{"formula": "Nb2MoAl7Co", "sg": "Cm, monoclinic", "xc": "PET-OMat-S (machine-learned potential)", "bulk modulus [GPa]": 135}
{"formula": "CsKCa2Bi2", "sg": "P4mm, tetragonal", "xc": "LDA+SOC", "remark": "without LO-TO splitting", "maximum zone-center phonon frequency (no LO-TO splitting) [1/cm]": 191}
{"formula": "full-Heusler ZrCo2Ga", "sg": "Fm-3m, cubic", "xc": "PBEsol+SOC", "magnetic moment per atom [μB/atom]": 0.25}
{"formula": "Ag2Bi2ZrO4Se2", "sg": "I4/mmm, tetragonal", "case": "(001)-plane biaxial strain: -1.5%", "xc": "HSE", "E_onset (α = 10 μm⁻¹) [eV]": 2.087, "R at 589 nm [%]": 34.52, "589 nm refractive index": 3.774, "193 nm refractive index": 1.811, "extinction coefficient κ (λ = 193 nm)": 2.003}
{"formula": "Zr4HfMoN6", "sg": "C2/m", "xc": "r²SCAN", "D(E) averaged from about 0.4 eV below to about 0.4 eV above EF [states/eV per atom]": 0.306, "polycrystalline shear modulus in the Voigt-Reuss-Hill approximation [GPa]": 71.03, "VRH-averaged elastic modulus E [GPa]": 186.0, "Hill-averaged Poisson ratio": 0.309, "longitudinal wave velocity of the polycrystalline aggregate [km s⁻¹]": 5.878, "transverse elastic wave velocity in the polycrystal [km s⁻¹]": 3.088}
{"formula": "MnCo3Ni2", "sg": "Amm2, orthorhombic", "xc": "GGA-PBEsol", "formation enthalpy [eV atom⁻¹]": 0.03}
{"formula": "HfTiAsSb", "sg": "P63mc", "xc": "GGA-PBEsol", "formation enthalpy [eV atom⁻¹]": -0.67}
{"formula": "C2H6N4O2", "sg": "P2_1/c, monoclinic", "xc": "HSE06+D3", "calculated min. direct gap [eV]": 4.399}
{"formula": "LaW2Si2C", "sg": "P4/mmm, tetragonal", "xc": "vdW-DF-cx", "remark": "doubtful: it includes the strain energy of another functional's geometry", "formation enthalpy [eV atom⁻¹]": -0.44}
{"formula": "CdHgOTe", "sg": "P-4, tetragonal", "case": "(001)-plane biaxial strain: +0.75%", "xc": "GGA-PBEsol", "strain-induced change in total energy [meV/atom]": 0.215, "mean in-plane stress σ∥ (positive = tensile) [GPa]": 0.206}
{"formula": "Bi5As4Te", "sg": "Immm", "xc": "GGA-PBEsol", "volume [Å³ per atom]": 27.6}
{"formula": "V2Ir3Zn", "sg": "P4/mmm, tetragonal", "case": "P = 1.5 GPa", "xc": "vdW-DF2", "D(E) averaged from about 0.2 eV below to about 0.2 eV above EF [states/eV per atom]": 1.062}